Q: What does DFT-r2SCAN give for tetragonal YPuO2Te in I4mm, No. 107?
A: The DOS effective mass md* of the conduction band is 3.2 m_0, the 300 K effective density of conduction-band states NC is 1.4e+20 cm^-3, the energy of the next same-spin conduction band above the lowest conduction band is 0.11 eV, the ΔE from CBM to opposite-spin CBM is 0.90 eV, the mh is 7.0 m_0 and the hole density-of-states effective mass is 10 m_0.

Task: estimate the r2SCAN+rVV10 result for C11H10ClCuN3O2 in P-1.
Answer: DOS effective mass md* of the conduction band 15 m_0, 300 K effective density of conduction-band states NC 1.4e+21 cm^-3, energy of the next same-spin conduction band above the lowest conduction band 0.00 eV, ΔE from CBM to opposite-spin CBM 1.55 eV, mh 9.8 m_0 and hole density-of-states effective mass 4.9 m_0

Q: What does r2SCAN+rVV10 give for tetragonal UCl4F in I4/m, No. 87?
A: The DOS effective mass md* of the conduction band is 21 m_0, the 300 K effective density of conduction-band states NC is 2.4e+21 cm^-3, the energy of the next same-spin conduction band above the lowest conduction band is 0.07 eV, the hole density-of-states effective mass is 37 m_0, the Nv at 300 K is 5.7e+21 cm^-3 and the separation of the two highest valence bands in the VBM spin channel is 0.78 eV.

Q: What does DFT-r2SCAN give for KTlSnF6 in P-31c?
A: The DOS effective mass md* of the conduction band is 0.81 m_0, the 300 K effective density of conduction-band states NC is 1.8e+19 cm^-3, the energy difference between the first and second conduction bands is 0.76 eV, the mh is 2.2 m_0, the hole density-of-states effective mass is 3.2 m_0 and the Nv at 300 K is 1.4e+20 cm^-3.

Q: What does DFT-r2SCAN give for rhombohedral Cu3VTeS3 in R3m, No. 160?
A: The DOS effective mass md* of the conduction band is 4.4 m_0, the 300 K effective density of conduction-band states NC is 2.4e+20 cm^-3, the energy difference between the first and second conduction bands is 0.00 eV, the mh is 0.74 m_0, the hole density-of-states effective mass is 1.1 m_0 and the Nv at 300 K is 2.9e+19 cm^-3.

Task: estimate the r2SCAN+rVV10 result for triclinic C24H32N8O6S2 in P-1, No. 2.
Answer: DOS effective mass md* of the conduction band 10 m_0, 300 K effective density of conduction-band states NC 8.3e+20 cm^-3, energy difference between the first and second conduction bands 0.03 eV, mh 11 m_0, hole density-of-states effective mass 8.6 m_0 and Nv at 300 K 6.3e+20 cm^-3

Q: What does DFT-r2SCAN give for hexagonal K3NdSi2O7 in P6_3/mcm, No. 193?
A: The DOS effective mass md* of the conduction band is 0.59 m_0, the 300 K effective density of conduction-band states NC is 1.1e+19 cm^-3, the energy difference between the first and second conduction bands is 0.48 eV, the mh is 2.5 m_0, the hole density-of-states effective mass is 2.9 m_0 and the Nv at 300 K is 1.2e+20 cm^-3.

Task: estimate the DFT-r2SCAN result for rhombohedral Ba2EuTaO6 in R-3, No. 148.
Answer: DOS effective mass md* of the conduction band 4.3 m_0, 300 K effective density of conduction-band states NC 2.3e+20 cm^-3, energy of the next same-spin conduction band above the lowest conduction band 3.20 eV, ΔE from CBM to opposite-spin CBM 3.05 eV, mh 2.8 m_0 and hole density-of-states effective mass 3.4 m_0